DFT results

We ran GGA-PBEsol on HfTiO₄ (Pmn2₁, orthorhombic) and found that its min. optical phonon freq. at Γ (imag. as negative) is 58.40 cm-1.